First-principles data

AlCdLaY (F-43m) by HISS → C44 55.33 GPa, Poisson's ratio (Hill) 0.240, longitudinal sound velocity v_l (polycrystalline) 4.359 km s⁻¹, v_t (polycrystal) 2.550 km s⁻¹, Debye temperature (elastic) 280.0 K
Ti2Zn (P-62m) by PET-OMat-S (machine-learned potential) (remark: doubtful: the cell is unstable against strain in DFT) → C44 38.91 GPa, Poisson's ratio (Hill) 0.388, longitudinal sound velocity v_l (polycrystalline) 4.862 km s⁻¹, v_t (polycrystal) 2.077 km s⁻¹, Debye temperature (elastic) 275.6 K